Ca2Pd4In3 in C2/m was studied in Meep, on r²SCAN, where its wire-grid extinction ratio at 365 nm equals 17.6 dB and its wire-grid transmittance at 365 nm equals 62 %.

GdTaB$_{4}$ in Pbam, no. 55 (gap: HSE06, wavelength: 365, period: 100, width: 30, height: 150) was studied in an index that was given by hand (remark: with an index that was given by hand), where its wire-grid extinction ratio at 365 nm equals 26.1 dB, its wire-grid transmittance at 365 nm equals 66 %, its film's refractive index n at 365 nm equals 2.68 and its film's extinction coefficient k at 365 nm equals 2.05.